Calculations on Al substituting for Zn in ordered ZnSe₀.₂₅S₀.₇₅ (P4̄3m) (ordered phase of the alloy) with r²SCAN with HSE06 band edges (remark: this method missed its lab check) yield a most positive thermodynamically stable charge state of 1 e and a lowest stable net charge of 0.00 e.

With DFT-r2SCAN, we obtain for a Zn atom (bonded to 4 O; 3.02 Å from the defect) at interstitial H (charge -1; as H on metal; nearest metals Zn at 1.6 Å, In at 1.9 Å, In at 2.3 Å, Zn at 3.0 Å and Zn at 3.5 Å) in amorphous In-Ga-Zn oxide (In:Ga:Zn = 3:1:1) (remark: not checked against measurements; a learned potential made the glass; usually not the lowest form at this charge; without the cell's charged background, about 0.2 eV higher per unit of positive charge; with the core hole its sign may differ) a Zn 1s binding energy shift in the initial-state approximation, relative to the Zn mean in the pristine film of -0.23 eV and an initial-state ΔBE(Zn 1s) vs. the same atom without the defect of -0.11 eV.

Calculations on the reaction F* + H* → HF(g) (recombinative desorption) at neighbouring atoms of two dimers in one row (Ge-F and Ge-H) on otherwise H-covered Ge(001) with a (2×1) reconstruction (surface cell area 2.56 nm²) with rev-vdW-DF2//r²SCAN+rVV10 (remark: not checked against measurements) yield an energy change of reaction, final state = separated products of 1.59 eV, a reaction energy with products still adsorbed of 1.29 eV and a desorption energy of the gas-phase product of 0.29 eV.

Calculations on the reaction Ge-Se + H2S → Ge-SH + H-Se of one molecule with one Ge-Se bond in GeSe₂ (amorphous) (with the unreacted molecule near a typical 2.36 Å bond between the Ge to be attacked (4 Se neighbors) and the leaving Se (2 Ge neighbors, bond angle 102°)) with r²SCAN+rVV10 (remark: a learned potential made the glass) yield a distance of the departing selenium atom from the attacked germanium atom of 2.37 Å, a separation between the Ge under attack and the incoming molecule's S of 3.28 Å, a S–H distance (S from the molecule, H the transferred atom) of 1.35 Å and an interatomic distance between the departing Se and the migrating H of 4.02 Å.

Calculations on Si substituting for Al in PtAl₂ (platinum dialuminide) (Fm3̄m) with DFT-r2SCAN (remark: not checked against measurements) yield a heat of solution of silicon (references: bulk Si and bulk Al) of 0.49 eV.

With r²SCAN+rVV10, we obtain for the band of the Rh-Si stretch of Si bonded to three C and Rh (mixed with the skeletal bend at Si bonded to three C and Rh; one mode per cell) at the reacting site after the step SiMe3(NMe2) → SiMe3* + NMe2* on bare Rh(111) (1.0 nm² cell) (remark: the product may have lower forms) a mean bond length ⟨r⟩ of the stretching bonds of 2.366 Å, a Cartesian force constant of the bonded pair projected onto the bond axis of 5.8 eV/Å² and a participation of the named motion in the band of 49 %.

With DFT-HSE06, we obtain for Mo substituting for Ga in ordered Ga₀.₇₅Al₀.₂₅P (P4̄3m) (ordered phase of the alloy) (remark: less sure for a partly filled d or f shell) a trap level E_t − E_v (+1/0) of 1.03 eV, a trap depth E_c − E_t (+1/0) of 1.26 eV, a trap level E_t − E_v (0/-1) of 1.72 eV and a trap depth E_c − E_t (0/-1) of 0.57 eV.

With LAK on r²SCAN geometries, we obtain for an O atom (bonded to 3 Ga; 3.21 Å from the defect) at an O vacancy (charge +2; the missing O was bonded to 2 In and 1 Ga; nearest metals Ga at 2.1 Å, In at 2.2 Å, In at 2.4 Å, Ga at 2.9 Å and Ga at 3.4 Å) in amorphous indium gallium oxide with an atomic In:Ga ratio of 1:2 (remark: such values missed their lab check; a learned potential made the glass) a ¹⁷O quadrupolar coupling constant C_Q of 5.58 MHz.